Computed values

Within DFT (PBE), monoclinic ZrO$_{2}$ (space group P2$_{1}$/c) ([010], [001] shear strain component = +3.6%) is found to have an elastic strain energy of 3.761 meV atom⁻¹ and a shear stress τ of 2.750 GPa.